First-principles data

When the (10-10) surface of C14 HfFe2 in P63/mmc (ending in Hf2Fe over 2 Fe) is calculated with DFT (r2SCAN), the isotropic part of the surface stress tensor (positive for tension) is 2.5 N/m. We ran DFT (r2SCAN) on a complex of indium at the zinc position and tin at the zinc position in B4 zinc(II) oxide and found that its E(2+/3+) - E_VBM is 0.83 eV and its E(1+/2+) - E_VBM is 1.05 eV. We ran DFT (r2SCAN) on migration of the chlorine interstitial in zinc-blende gallium(III) arsenide (q=-1) (remark: not checked against measurements) and found that its E_mig for diffusion in three dimensions is 0.84 eV. When cobalt at the aluminum position in Al4BaO7 in Pmn21, #31 (Wyckoff 4b, (x, y, z) = (0.25, 0.18, 0.47)) is calculated with hybrid DFT (HSE06), the E(0/1+) - E_VBM is 0.73 eV, the E_CBM - E(0/1+) is 5.33 eV, the E(1-/0) - E_VBM is 2.94 eV and the E_CBM - E(1-/0) is 3.12 eV. We ran DFT (r2SCAN) on a chemically disordered alloy of Pt0.254Co0.746 in Fm-3m, #225 and found that its average magnitude of the local Co spin moment (atomic spheres) is 2.04 μ_B and its average magnitude of the local Pt spin moment (atomic spheres) is 0.35 μ_B. We ran r2SCAN with HSE06 band edges on an oxygen vacancy defect in silicon oxide phosphate in R-3, #148 (Wyckoff position 18f (0.06, 0.21, 0.96), at the chemical potential limit most favorable to the defect) (remark: further charges may be stable) and found that its charge-state +2 formation energy (EF at the VB maximum) is -3.75 eV, its charge-state +1 formation energy (EF at the VB maximum) is -0.96 eV, its charge-state 0 formation energy (EF at the VB maximum) is 1.67 eV, its charge-state -1 formation energy (EF at the VB maximum) is 8.80 eV and its charge-state -2 formation energy (EF at the VB maximum) is 16.55 eV. When a (101)-oriented IrRuO4 surface in I41md, #109 (top layer half a layer of Ru, then O and IrO2) is calculated with DFT (r2SCAN), the work function is 4.87 eV. We ran r2SCAN with HSE06 band edges on fluorine at the oxygen position in α-bismuth tetratitanate (8f site, fractional coordinates 0.18, 0.26, 0.72) (remark: further charges may be stable) and found that its unpaired electron count at charge +1 is 0.00 and its unpaired electron count at charge 0 is 1. When Sb on S's site in Sb2S3 in C2/m (site 4i at 0.43 0 0.15, in the growth that favours it most) is calculated with r2SCAN+rVV10 with HSE06 band edges, the charge-state +1 formation energy (EF at the VB maximum) is -0.62 eV, the charge-state 0 formation energy (EF at the VB maximum) is 0.80 eV and the charge-state -1 formation energy (EF at the VB maximum) is 1.91 eV. We ran r2SCAN with HSE06 band edges on magnesium at the terbium position in TbLiSe2 in R-3m, #166 (remark: 4f levels left out) and found that its E(0/1+) - E_VBM is 0.07 eV, its E_CBM - E(0/1+) is 2.24 eV, its E(1-/0) - E_VBM is 0.16 eV and its E_CBM - E(1-/0) is 2.15 eV. We ran r2SCAN+rVV10 with HSE06 band edges on a hydrogen vacancy defect in C8H7KO2S in P21/c, #14 (4e Wyckoff site, (x, y, z) = (0.34, 0.21, 0.29)) and found that its unpaired electron count at charge +1 is 0.00, its unpaired electron count at charge 0 is 1 and its unpaired electron count at charge -1 is 0.00. When a complex of lithium at the aluminum position and zinc at the aluminum position in wurtzite aluminum nitride in P63mc, #186 is calculated with PBE0, the binding energy (Li(Al)^1+ + Zn(Al)^0 → (Li(Al)-Zn(Al))^1+, energy cost of separating the pair) is 0.17 eV, the binding energy (Li(Al)^0 + Zn(Al)^0 → (Li(Al)-Zn(Al))^0, energy cost of separating the pair) is 0.34 eV, the binding energy (Li(Al)^0 + Zn(Al)^1- → (Li(Al)-Zn(Al))^1-, energy cost of separating the pair) is 0.32 eV, the binding energy (Li(Al)^1- + Zn(Al)^1- → (Li(Al)-Zn(Al))^2-, energy cost of separating the pair) is -0.25 eV and the binding energy (Li(Al)^2- + Zn(Al)^1- → (Li(Al)-Zn(Al))^3-, energy cost of separating the pair) is -1.17 eV.